First-principles data

| crystal | symmetry | case | measured | functional | remark | calculated band gap [eV] |
|---|---|---|---|---|---|---|
| Sn3AuNi4 | P4/mmm, tetragonal | in the Ni4AuGa3 lattice | - | hybrid DFT (HSE06) | - | 0.00 |
| ordered Hg0.2Zn0.8Te | I-4m2, tetragonal | +3.6% [100]/[001] shear strain | - | DD-r2SCANH | - | 1.47 |
| GaNi2Pd | P4/mmm, tetragonal | under biaxial strain of -0.8% in the (110) plane | - | revTPSS | - | 0.00 |
| SrZnOTe | P63mc | -0.75% biaxial strain in the (10-10) plane | - | DFT (r2SCAN) | - | 2.50 |
| BiLiSr | P-6m2, hexagonal | - | - | revTPSS | doubtful: the gap is so narrow that the bands may be crossed or inverted | 0.12 |
| Bi2Sr3Se6 | R-3m, rhombohedral | -1.5% [1-100] uniaxial strain, lateral dimensions fixed | - | HISS | - | 1.46 |
| AuI (gold(I) iodide) | Cmme, orthorhombic | - | - | rVV10 | - | 0.94 |
| Ir3Rb2CsSe6 | Cm, monoclinic | in the CsRb2Ir3S6 lattice | - | hybrid DFT (HSE06) | - | 2.06 |
| Al3PSb2 | P3m1, trigonal | - | - | r2SCAN0 | - | 1.91 |
| Bi2Te3 | C2/m | - | Bi2Te3 (trigonal, R-3m): band gap 0.13 eV | TPSSh | - | 0.86 |
| AuSbSe2 | R-3m | - | - | WC | doubtful: the gap is so narrow that the bands may be crossed or inverted | 0.03 |
| H8PNF2 | F-43m, cubic | - | - | QSGW | - | 10.44 |